Computed values

Q: What does transition-state theory on r2SCAN+rVV10 give for MoCl5 adsorbed on a full inhibitor layer of butanethiol (bound by BuSH → C4H9S* + ½ H2; 5.0 per nm²), less one molecule per cell, on O-precovered Mo(110) (θ = 0.5 ML, threefold hollows, 2×1 structure) (1.82 nm² supercell) (remark: not checked against measurements; each molecule is taken to wait as the bound ion; the adsorbed precursor is ionized, so this holds only at about one per cell; the reference layer relaxed to a lower form; with estimated vibrations)?
A: The Arrhenius desorption activation energy of the intact molecule at 400 °C is 1.53 eV, the log10 of the desorption prefactor of the molecularly adsorbed species in s⁻¹ at 400 °C is 16.8, the log10 of the molecular desorption rate constant in s⁻¹ at 250 °C is 2.1, the log10 of the molecular desorption rate constant in s⁻¹ at 400 °C is 5.4 and the log10 of the molecular desorption rate constant in s⁻¹ at 550 °C is 7.4.

Task: estimate the transition-state theory on HSE06-D3(BJ)//r2SCAN+rVV10 result for MoO2Cl2 adsorbed on a full inhibitor layer of (dimethylamino)dimethyl(octyl)silane (bound by SiMe2(nOct)(NMe2) + H* → SiC10H23* + C2H7N; 2.7 per nm²) on amorphous Al2O3 with 7.2 OH per nm² (1.11 nm² cell) (remark: not checked against measurements; one patch of a glass that a learned potential made; the slab has a lower form; with estimated vibrations).
Answer: Arrhenius desorption activation energy of the intact molecule at 400 °C 0.62 eV, log10 of the molecular desorption rate constant in s⁻¹ at 250 °C 10.4, log10 of the molecular desorption rate constant in s⁻¹ at 400 °C 11.8 and log10 of the molecular desorption rate constant in s⁻¹ at 550 °C 12.6

Q: What does transition-state theory on rev-vdW-DF2//r2SCAN+rVV10 give for tris(cyclopentadienyl)lanthanum adsorbed on a full inhibitor layer of butanethiol (bound by BuSH + OH* → C4H9S* + H2O; 3.3 per nm²), less one molecule per cell, on OH-terminated amorphous HfO2 (6.7 OH nm⁻²) (1.19 nm² supercell) (remark: not checked against measurements; one patch of a glass that a learned potential made; with estimated vibrations)?
A: The Arrhenius desorption activation energy of the intact molecule at 250 °C is 1.29 eV, the log10 of the molecular desorption rate constant in s⁻¹ at 150 °C is 3.8, the log10 of the molecular desorption rate constant in s⁻¹ at 250 °C is 6.8 and the log10 of the molecular desorption rate constant in s⁻¹ at 350 °C is 8.8.

Task: estimate the transition-state theory on optB88-vdW//r2SCAN+rVV10 result for MoF6 adsorbed on a full inhibitor layer of (dimethylamino)trimethylsilane (bound by SiMe3(NMe2) → SiC5H14N* + ½ H2; 2.0 per nm²) on clean W(110) surface (1.48 nm² supercell) (remark: not checked against measurements; with estimated vibrations).
Answer: Arrhenius desorption activation energy of the intact molecule at 400 °C 2.01 eV, log10 of the molecular desorption rate constant in s⁻¹ at 250 °C -2.8, log10 of the molecular desorption rate constant in s⁻¹ at 400 °C 1.5 and log10 of the molecular desorption rate constant in s⁻¹ at 550 °C 4.3

Task: estimate the transition-state theory on r2SCAN+rVV10 result for tris(acetylacetonato)rhodium adsorbed on a full inhibitor layer of aniline (bound by aniline → C6H6N* + ½ H2; 1.9 per nm²), less one molecule per cell, on clean Ru(0001) surface (1.57 nm² supercell) (remark: not checked against measurements; with estimated vibrations).
Answer: Arrhenius desorption activation energy of the intact molecule at 250 °C 2.08 eV, log10 of the desorption prefactor of the molecularly adsorbed species in s⁻¹ at 250 °C 22.8, log10 of the molecular desorption rate constant in s⁻¹ at 150 °C -2.1, log10 of the molecular desorption rate constant in s⁻¹ at 250 °C 2.7 and log10 of the molecular desorption rate constant in s⁻¹ at 350 °C 5.9

Task: estimate the transition-state theory on rev-vdW-DF2//r2SCAN+rVV10 result for WOCl4 adsorbed on a full inhibitor layer of aniline (bound by aniline → C6H6N* + ½ H2; 4.5 per nm²), less one molecule per cell, on pristine TiN(100) (1.78 nm² supercell) (remark: not checked against measurements; with estimated vibrations).
Answer: Arrhenius desorption activation energy of the intact molecule at 400 °C 2.95 eV, log10 of the molecular desorption rate constant in s⁻¹ at 250 °C -9.7, log10 of the molecular desorption rate constant in s⁻¹ at 400 °C -3.3 and log10 of the molecular desorption rate constant in s⁻¹ at 550 °C 0.7

Q: What does transition-state theory on optB88-vdW//r2SCAN+rVV10 give for bis(hexafluoroacetylacetonato)copper adsorbed on a full inhibitor layer of aniline (bound by aniline → C6H6N* + ½ H2; 5.4 per nm²) on clean Cu(111) surface (1.48 nm² supercell) (remark: not checked against measurements; crowded by its periodic images; with estimated vibrations)?
A: The Arrhenius desorption activation energy of the intact molecule at 250 °C is 1.32 eV, the log10 of the molecular desorption rate constant in s⁻¹ at 150 °C is 3.1, the log10 of the molecular desorption rate constant in s⁻¹ at 250 °C is 6.1 and the log10 of the molecular desorption rate constant in s⁻¹ at 350 °C is 8.1.

Task: estimate the transition-state theory on optB88-vdW//r2SCAN+rVV10 result for MoCl5 adsorbed on a full inhibitor layer of 3-hexyne (bound by hexyne → C6H10*; 0.6 per nm²) on disordered RuO2 adlayer on Ru(0001) with surface OH coverage of 3.8 per nm² (model of native RuOx on Ru) (1.57 nm² supercell) (remark: not checked against measurements; its electronic state is in doubt; one patch of a glass that a learned potential made; with estimated vibrations).
Answer: Arrhenius desorption activation energy of the intact molecule at 400 °C 1.89 eV, log10 of the molecular desorption rate constant in s⁻¹ at 250 °C 0.7, log10 of the molecular desorption rate constant in s⁻¹ at 400 °C 4.8 and log10 of the molecular desorption rate constant in s⁻¹ at 550 °C 7.4

Q: What does transition-state theory on optB88-vdW//r2SCAN+rVV10 give for tricarbonyl(trimethylenemethane)ruthenium adsorbed on a full inhibitor layer of benzoic acid (bound by PhCOOH + OH* → C7H5O2* + H2O; 3.4 per nm²) on OH-terminated amorphous SiO2 (4.1 OH nm⁻²) (1.45 nm² supercell) (remark: not checked against measurements; one patch of a glass that a learned potential made; the slab has a lower form; with estimated vibrations)?
A: The Arrhenius desorption activation energy of the intact molecule at 250 °C is 0.68 eV, the log10 of the molecular desorption rate constant in s⁻¹ at 150 °C is 9.5, the log10 of the molecular desorption rate constant in s⁻¹ at 250 °C is 11.0 and the log10 of the molecular desorption rate constant in s⁻¹ at 350 °C is 12.1.

Task: estimate the transition-state theory on HSE06-D3(BJ)//r2SCAN+rVV10 result for HfCl4 adsorbed on a full inhibitor layer of 3-hexyne (bound by hexyne + H* → C6H11*; 2.7 per nm²), less one molecule per cell, on a-WO3 with 4.1 OH/nm² (W native oxide model) (1.46 nm² supercell) (remark: not checked against measurements; one patch of a glass that a learned potential made; the adsorbed precursor has a lower state, perhaps behind a barrier; with estimated vibrations).
Answer: Arrhenius desorption activation energy of the intact molecule at 250 °C 0.85 eV, log10 of the molecular desorption rate constant in s⁻¹ at 150 °C 6.4, log10 of the molecular desorption rate constant in s⁻¹ at 250 °C 8.4 and log10 of the molecular desorption rate constant in s⁻¹ at 350 °C 9.7

Task: estimate the transition-state theory on optB88-vdW//r2SCAN+rVV10 result for MoO2Cl2 adsorbed on a full inhibitor layer of acetic acid (bound by AcOH → C2H3O2* + ½ H2; 5.2 per nm²), less one molecule per cell, on bare cubic TaN(100), distorted (1.54 nm² cell) (remark: not checked against measurements; its electronic state is in doubt; the ideal slab's distortion is peculiar to this cell; with estimated vibrations).
Answer: Arrhenius desorption activation energy of the intact molecule at 400 °C 3.84 eV, log10 of the molecular desorption rate constant in s⁻¹ at 250 °C -17.2, log10 of the molecular desorption rate constant in s⁻¹ at 400 °C -9.0 and log10 of the molecular desorption rate constant in s⁻¹ at 550 °C -3.7

Task: estimate the transition-state theory on HSE06-D3(BJ)//r2SCAN+rVV10 result for H2 adsorbed on a full inhibitor layer of ethanol (bound by EtOH + OH* → C2H5O* + H2O; 4.7 per nm²) on amorphous Ta2O5 with 4.7 OH per nm² (1.27 nm² cell) (remark: r2SCAN+rVV10 missed its lab check on layers' densities and losses; one patch of a glass that a learned potential made; the slab has a lower form).
Answer: Arrhenius desorption activation energy of the intact molecule at 250 °C 0.01 eV, log10 of the molecular desorption rate constant in s⁻¹ at 150 °C 12.6, log10 of the molecular desorption rate constant in s⁻¹ at 250 °C 12.6, log10 of the molecular desorption rate constant in s⁻¹ at 350 °C 12.6 and log10 of the molecular desorption rate constant in s⁻¹ at 450 °C 12.6

Task: estimate the transition-state theory on rev-vdW-DF2//r2SCAN+rVV10 result for MoCl5 adsorbed on unpassivated (111)-oriented CoSi2 with a terminal Si-Co-Si trilayer (1.10 nm² supercell) (remark: not checked against measurements; a lower, reacted state exists).
Answer: Arrhenius desorption activation energy of the intact molecule at 250 °C 2.31 eV, log10 of the molecular desorption rate constant in s⁻¹ at 150 °C -9.2, log10 of the molecular desorption rate constant in s⁻¹ at 250 °C -3.9, log10 of the molecular desorption rate constant in s⁻¹ at 350 °C -0.3 and log10 of the molecular desorption rate constant in s⁻¹ at 450 °C 2.2

Task: estimate the transition-state theory on r2SCAN+rVV10 result for bis(cyclopentadienyl)ruthenium adsorbed on Si(100)-(2×1), with one OH and one H on each dimer, and every OH on the same side of the row (1.18 nm² cell) (remark: not checked against measurements).
Answer: Arrhenius desorption activation energy of the intact molecule at 250 °C 0.75 eV, log10 of the desorption prefactor of the molecularly adsorbed species in s⁻¹ at 250 °C 16.6, log10 of the molecular desorption rate constant in s⁻¹ at 150 °C 7.6, log10 of the molecular desorption rate constant in s⁻¹ at 250 °C 9.3, log10 of the molecular desorption rate constant in s⁻¹ at 350 °C 10.5 and log10 of the molecular desorption rate constant in s⁻¹ at 450 °C 11.3

Q: What does transition-state theory on ωB97M-V//r2SCAN+rVV10 give for tricarbonyl(trimethylenemethane)ruthenium adsorbed on a full inhibitor layer of aniline (bound by aniline + OH* → C6H6N* + H2O; 3.3 per nm²) on hydroxylated hexagonal La2O3(0001), with 10.0 OH per nm² (1.20 nm² cell) (remark: not checked against measurements; the slab has a lower form; the surface has many forms, and lower ones may exist; with estimated vibrations)?
A: The Arrhenius desorption activation energy of the intact molecule at 250 °C is 0.66 eV, the log10 of the molecular desorption rate constant in s⁻¹ at 150 °C is 9.6, the log10 of the molecular desorption rate constant in s⁻¹ at 250 °C is 11.2 and the log10 of the molecular desorption rate constant in s⁻¹ at 350 °C is 12.2.

Q: What does transition-state theory on rev-vdW-DF2//r2SCAN+rVV10 give for Si(NCO)4 adsorbed on a-Si3N4 with 4.3 NH2/nm² and 4.3 NH/nm² (1.16 nm² supercell) (remark: not checked against measurements; one patch of a glass that a learned potential made; the slab has a lower form)?
A: The Arrhenius desorption activation energy of the intact molecule at 250 °C is 0.71 eV, the log10 of the molecular desorption rate constant in s⁻¹ at 150 °C is 11.0 and the log10 of the molecular desorption rate constant in s⁻¹ at 250 °C is 12.6.